the (11$\bar{2}$0) Al$_{3}$InN$_{4}$ surface (space group R3m, #160) (slab thickness = 6.4 Å) was studied in DFT (PBEsol), where its surface energy equals 1.8 J/m². Within PBEsol+DMFT, K2MnI5 (space group I4mm) is found to have a largest lasting moment of a d shell in the paramagnet of 4.383 μB and a largest instantaneous moment of a d shell of 4.458 μB. A freestanding sheet of Ga$_{2}$SeS (space group R3m, #160) (2-layer slab) was studied in HSE06@PBE, where its theoretical band gap equals 2.6 eV. Within BLYP, AgCu8 (space group R-3) (remark: doubtful: it includes the strain energy of another functional's geometry) is found to have a formation energy of 0.1 eV per atom. Within r2SCAN meta-GGA, a slab cut parallel to the (10$\bar{1}$0) plane of AlPtCa (thickness ≈ 12 Å, indices referred to the ordered cell) is found to have a work function of 2.6 eV. CaSrO$_{2}$ (space group I4$_{1}$/amd, #141) was studied in LMBJ, where its theoretical band gap equals 5.2 eV. Within SOGGA, the (001) surface of MgZrSb (space group P4/nmm) (14.7 Å film) is found to have a work function of 3.7 eV. Within SevenNet-0 (machine-learned potential), the (010) In$_{2}$Sc$_{3}$Se$_{6}$ surface (space group C2/m, #12) (slab thickness = 5.8 Å) is found to have a surface energy of 0.7 J/m². Within HISS, the (100) Ga$_{4}$GeSb$_{2}$Te surface (space group I$\bar{4}$2m, #121) (slab thickness = 15.1 Å) is found to have a theoretical smallest direct gap of 0.871 eV. Within HSE06 hybrid DFT, a neutral Ga-on-Zr antisite defect (Ga$_\text{Zr}$) (6-fold site) in GaZr$_{4}$C$_{3}$ (space group P6$_{3}$/mmc, #194) (vs. pure elements, 48 atoms/cell) (remark: doubtful: it includes the strain energy of another functional's geometry) is found to have a formation energy of 5.6 eV. In$_{3}$Au$_{12}$Sb (space group Fmm2, #42) was studied in DFT (PBEsol) (remark: doubtful: the k-mesh, or the interpolation on it, may be too coarse), where its lattice constant a equals 9.439 Å, its lattice constant b equals 12.07 Å and its lattice constant c equals 10.20 Å. Within HSEsol, Zn$_{2}$MgSrF$_{8}$ (space group Cmmm, #65) is found to have a theoretical band gap of 7.1 eV.